Computed values

r²SCAN-D4//ωB97X-D3(BJ) predicts that the reactant complex of the gas-phase insertion NbF5 + SiCl2 → Nb(SiCl2F)F4 (singlet) (remark: not checked against measurements) has an enthalpy minus the summed enthalpies of the isolated reactants, all at 298 K of -62.2 kJ/mol.
r²SCAN-D4//ωB97X-D3(BJ) gives the post-reaction complex for the gas-phase ligand metathesis SiBr4 + AlCl3 → SiBr3Cl + AlBrCl2 (spin-zero state) (remark: not checked against measurements) an enthalpy minus the summed enthalpies of the isolated reactants, all at 298 K of -33.4 kJ/mol.
r²SCAN-D4//ωB97X-D3(BJ) predicts that the prereaction complex for the ligand exchange Co(CH2CHCH2)(CO)3(g) + Al(CH3)2Cl(g) → CoCl(CO)3(g) + Al(CH2CHCH2)(CH3)2(g) (spin-zero state) (remark: not checked against measurements) has an enthalpy minus the summed enthalpies of the isolated reactants, all at 298 K of -31.8 kJ/mol.
PBE0-D3(BJ)//ωB97X-D3(BJ) predicts that an intermediate of the gas-phase ligand exchange AlF3 + Al(CH3)2Cl → AlClF2 + Al(CH3)2F (singlet, with both the old and the new bonds) (remark: not checked against measurements) has an enthalpy minus the summed enthalpies of the isolated reactants, all at 298 K of -175.9 kJ/mol.
ωB97M-V//ωB97X-D3(BJ) gives the reactant complex of the gas-phase oxidative addition MoCp2 + SiH2Cl2 → Mo(SiH2Cl)Cp2Cl (triplet spin state) (remark: not checked against measurements) an enthalpy minus the summed enthalpies of the isolated reactants, all at 298 K of -15.1 kJ/mol.
r²SCAN-D4//ωB97X-D3(BJ) predicts that the prereaction complex for the ligand exchange TaF5(g) + SiH2Cl2(g) → TaHF4(g) + SiHCl2F(g) (spin-zero state) (remark: not checked against measurements) has an enthalpy minus the summed enthalpies of the isolated reactants, all at 298 K of -28.4 kJ/mol.
PW6B95-D3(BJ)//ωB97X-D3(BJ) predicts that the reactant complex of the gas-phase oxidative addition Rh(C2H4)Cp + H2O → RhH(C2H4)Cp(OH) (singlet) (remark: not checked against measurements) has an enthalpy minus the summed enthalpies of the isolated reactants, all at 298 K of -54.2 kJ/mol.
ωB97M-V//ωB97X-D3(BJ) gives the encounter complex of ZrCl4 and SiF2 preceding the gas-phase insertion that yields Zr(SiClF2)Cl3 (spin-zero state) (remark: not checked against measurements) an enthalpy minus the summed enthalpies of the isolated reactants, all at 298 K of -36.6 kJ/mol.
PW6B95-D3(BJ)//ωB97X-D3(BJ) gives the product complex for H2O + SiF(OSiH3)3 → HF + Si(OH)(OSiH3)3 in the gas phase (singlet; second reactant: a molecular model of a fluoride; surface modeled: silica) (remark: not checked against measurements) an enthalpy minus the summed enthalpies of the isolated reactants, all at 298 K of 9.4 kJ/mol.
PW6B95-D3(BJ)//ωB97X-D3(BJ) gives the product complex of the gas-phase protolysis Mo(N(CH3)2)4 + HCl → Mo(N(CH3)2)3Cl + HN(CH3)2 (spin-zero state) (remark: not checked against measurements) an enthalpy minus the summed enthalpies of the isolated reactants, all at 298 K of -118.2 kJ/mol.
PW6B95-D3(BJ)//ωB97X-D3(BJ) gives the prereaction complex for MoCl5(g) + Si(NH2)(OSiH3)3(g) → Mo(NH2)Cl4(g) + SiCl(OSiH3)3(g) (doublet; second reactant: a molecular model of an amino group on oxide; surface modeled: silicon oxynitride) (remark: not checked against measurements) an enthalpy minus the summed enthalpies of the isolated reactants, all at 298 K of -109.0 kJ/mol.
PW6B95-D3(BJ)//ωB97X-D3(BJ) gives the product complex of the gas-phase protolysis ZrF4 + HI → ZrF3I + HF (singlet) (remark: not checked against measurements) an enthalpy minus the summed enthalpies of the isolated reactants, all at 298 K of 2.1 kJ/mol.
r²SCAN-D4//ωB97X-D3(BJ) predicts that the prereaction complex for the ligand exchange SiH3N(CH3)2(g) + AlCl3(g) → SiH2ClN(CH3)2(g) + AlHCl2(g) (spin-zero state) (remark: not checked against measurements) has an enthalpy minus the summed enthalpies of the isolated reactants, all at 298 K of -152.7 kJ/mol.
PW6B95-D3(BJ)//ωB97X-D3(BJ) predicts that the reactant complex of the gas-phase ligand exchange SiH3N(CH3)2 + Zn(C2H5)2 → SiH3CH2CH3 + Zn(N(CH3)2)(C2H5) (spin-zero state) (remark: not checked against measurements) has an enthalpy minus the summed enthalpies of the isolated reactants, all at 298 K of -25.7 kJ/mol.
PBE0-D3(BJ)//ωB97X-D3(BJ) gives the pre-reactive complex of the abstraction ReF6 + SiH3 → ReF5 + SiH3F in the gas phase (triplet spin state) (remark: not checked against measurements; strong spin-orbit coupling is left out) an enthalpy minus the summed enthalpies of the isolated reactants, all at 298 K of -7.2 kJ/mol.
PW6B95-D3(BJ)//ωB97X-D3(BJ) gives the reactant complex of the gas-phase insertion AlF3 + SiCl2 → Al(SiCl2F)F2 (singlet) (remark: not checked against measurements) an enthalpy minus the summed enthalpies of the isolated reactants, all at 298 K of -119.8 kJ/mol.
ωB97M-V//ωB97X-D3(BJ) gives a reaction intermediate of WCl5 + AlI3 → WCl4I + AlClI2 (ligand exchange, gas phase) (doublet, with both the old and the new bonds) (remark: not checked against measurements; strong spin-orbit coupling is left out) an enthalpy minus the summed enthalpies of the isolated reactants, all at 298 K of -101.6 kJ/mol.
PW6B95-D3(BJ)//ωB97X-D3(BJ) gives the product complex of the gas-phase abstraction PtF6 + SiH3 → PtF5 + SiH3F (doublet) (remark: not checked against measurements; strong spin-orbit coupling is left out) an enthalpy minus the summed enthalpies of the isolated reactants, all at 298 K of -532.3 kJ/mol.
PBE0-D3(BJ)//ωB97X-D3(BJ) predicts that the reactant complex of the gas-phase reaction HfCp2Cl2 + Si(NH2)4 → Hf(NHSi(NH2)3)CpCl2 + CpH (singlet; second reactant: a molecular model of an amino group; surface modeled: silicon nitride) (remark: not checked against measurements) has an enthalpy minus the summed enthalpies of the isolated reactants, all at 298 K of -29.1 kJ/mol.
r²SCAN-D4//ωB97X-D3(BJ) predicts that the reactant complex of the gas-phase reaction Mo(cyclo[CH2CHCHCHCHCHCH])(CO)2 + HOSiH2OSiH2OH → MoH(cyclo[CH2CHCHCHCHCHCH])(OSiH2OSiH2OH)(CO)2 (singlet; second reactant: a molecular model of a pair of neighbouring silanols; surface modeled: silica) (remark: not checked against measurements) has an enthalpy minus the summed enthalpies of the isolated reactants, all at 298 K of -115.4 kJ/mol.
PBE0-D3(BJ)//ωB97X-D3(BJ) gives the reactant complex of the gas-phase abstraction Ru(PhEt)(chd) + OH → Ru(cyclo[CH2CHCHCHCHCH])(PhEt) + H2O (doublet; PhEt: ethylbenzene, chd: 1,3-cyclohexadiene) (remark: not checked against measurements) an enthalpy minus the summed enthalpies of the isolated reactants, all at 298 K of -138.4 kJ/mol.
ωB97M-V//ωB97X-D3(BJ) gives the reactant complex of the gas-phase abstraction Ru(C6H6)(chd) + NH2 → Ru(cyclo[CH2CHCHCHCHCH])(C6H6) + NH3 (doublet; chd: 1,3-cyclohexadiene) (remark: not checked against measurements) an enthalpy minus the summed enthalpies of the isolated reactants, all at 298 K of -11.3 kJ/mol.
PW6B95-D3(BJ)//ωB97X-D3(BJ) gives an intermediate of the gas-phase ligand exchange Rh(Me-amd)(CO)2 + AlH3 → RhH(CO)2 + AlH2(Me-amd) (singlet, with both the old and the new bonds; Me-amd: N,N'-dimethylacetamidinate) (remark: not checked against measurements) an enthalpy minus the summed enthalpies of the isolated reactants, all at 298 K of -208.8 kJ/mol.
r²SCAN-D4//ωB97X-D3(BJ) gives an intermediate of the gas-phase abstraction MoO2I2 + CH3 → MoO2I + CH3I (doublet, with both the old and the new bonds) (remark: not checked against measurements) an enthalpy minus the summed enthalpies of the isolated reactants, all at 298 K of -4.9 kJ/mol.
PW6B95-D3(BJ)//ωB97X-D3(BJ) predicts that the reactant complex of the gas-phase ligand exchange MoOF4 + AlH3 → MoH(O)F3 + AlH2F (singlet) (remark: not checked against measurements) has an enthalpy minus the summed enthalpies of the isolated reactants, all at 298 K of -59.8 kJ/mol.
ωB97M-V//ωB97X-D3(BJ) gives the prereaction complex for the ligand exchange WF6(g) + AlCl3(g) → WClF5(g) + AlCl2F(g) (spin-zero state) (remark: not checked against measurements) an enthalpy minus the summed enthalpies of the isolated reactants, all at 298 K of -38.0 kJ/mol.
ωB97M-V//ωB97X-D3(BJ) gives the product complex of the gas-phase protolysis Al(N(CH3)2)3 + HCOOH → Al(N(CH3)2)2(HCOO) + HN(CH3)2 (spin-zero state) (remark: not checked against measurements) an enthalpy minus the summed enthalpies of the isolated reactants, all at 298 K of -210.2 kJ/mol.
PW6B95-D3(BJ)//ωB97X-D3(BJ) gives the reactant complex of the gas-phase ligand exchange Ti(N(CH3)2)4 + Al(CH3)3 → Ti(N(CH3)2)3(CH3) + Al(N(CH3)2)(CH3)2 (spin-zero state) (remark: not checked against measurements) an enthalpy minus the summed enthalpies of the isolated reactants, all at 298 K of -104.2 kJ/mol.
PBE0-D3(BJ)//ωB97X-D3(BJ) gives the post-reaction complex for the gas-phase ligand metathesis TiCl4 + AlH3 → TiHCl3 + AlH2Cl (spin-zero state) (remark: not checked against measurements) an enthalpy minus the summed enthalpies of the isolated reactants, all at 298 K of -94.8 kJ/mol.
r²SCAN-D4//ωB97X-D3(BJ) gives the reactant complex of the gas-phase ligand exchange Ir(C2H4)2Cp + Al(CH3)3 → Ir(C2H4)2(CH3) + Al(CH3)2Cp (singlet) (remark: not checked against measurements) an enthalpy minus the summed enthalpies of the isolated reactants, all at 298 K of -46.2 kJ/mol.
PW6B95-D3(BJ)//ωB97X-D3(BJ) predicts that the post-reaction complex for the gas-phase ligand metathesis TiF4 + Al(CH3)2Cl → TiClF3 + Al(CH3)2F (spin-zero state) (remark: not checked against measurements) has an enthalpy minus the summed enthalpies of the isolated reactants, all at 298 K of -102.8 kJ/mol.
r²SCAN-D4//ωB97X-D3(BJ) gives the product complex of the gas-phase reaction Hf(CH3)2Cp2 + SiH(OSiH3)3 → HfH(CH3)2Cp + Si(OSiH3)3(cyclo[CHCHCHCHCH]) (singlet; second reactant: a molecular model of a hydride; surface modeled: silica) (remark: not checked against measurements) an enthalpy minus the summed enthalpies of the isolated reactants, all at 298 K of 111.0 kJ/mol.